Q: What does r2SCAN+rVV10 give for H3O2 [C2/c]?
A: The energy separation ΔE to the next valence band is 0.09 eV.

Task: estimate the r2SCAN result for BaLu2S4 [Pnma].
Answer: energy separation ΔE to the next valence band 0.03 eV

Q: What does r2SCAN+rVV10 give for PbHgCl4 [C2/c]?
A: The energy separation ΔE to the next valence band is 0.09 eV.

Q: What does r2SCAN+rVV10 give for C12H14O2S [P21]?
A: The energy separation ΔE to the next valence band is 0.04 eV.

Q: What does r2SCAN give for CsCdPdF5 [Imma]?
A: The energy separation ΔE to the next valence band is 0.79 eV.

Task: estimate the r2SCAN+rVV10 result for clinometaborite (HBO2).
Answer: energy separation ΔE to the next valence band 0.00 eV

Q: What does r2SCAN give for Pr2Pd2O5 [P42/m]?
A: The energy separation ΔE to the next valence band is 0.00 eV.

Q: What does r2SCAN+rVV10 give for C17H16O3 [P21]?
A: The energy separation ΔE to the next valence band is 0.00 eV.

Task: estimate the r2SCAN+rVV10 result for RbNaPb2As2 [P3m1].
Answer: energy separation ΔE to the next valence band 0.64 eV

Q: What does r2SCAN+rVV10 give for Na5AuSe12 [P21]?
A: The energy separation ΔE to the next valence band is 0.00 eV.

Q: What does r2SCAN+rVV10 give for BaSrGeSe4 [P21/m]?
A: The energy separation ΔE to the next valence band is 0.14 eV.

Task: estimate the r2SCAN result for NaSr2ReO6 [P21/c].
Answer: energy separation ΔE to the next valence band 0.00 eV

Q: What does r2SCAN+rVV10 give for BaY2Se4 [Cmcm]?
A: The energy separation ΔE to the next valence band is 0.00 eV.

Task: estimate the r2SCAN result for Hg2Zn2O2(SO4)2·H2O [Pbcm].
Answer: energy separation ΔE to the next valence band 0.00 eV

Q: What does r2SCAN+rVV10 give for RbPrHgTe3 [Cmcm]?
A: The energy separation ΔE to the next valence band is 0.09 eV.

Task: estimate the r2SCAN+rVV10 result for LaNdH2I4 [P-6m2].
Answer: energy separation ΔE to the next valence band 0.24 eV